Calculated properties

compound & case & method & remark & mean number of Ru neighbors around Ta & mean number of tantalum atoms coordinating each Ta atom \\
\hline
amorphous Ru37Ta37N26 & without spin, neighbours within 0.45 Å of the summed covalent radii & r2SCAN meta-GGA & a learned potential made the glass & 5.88 & 6.43 \\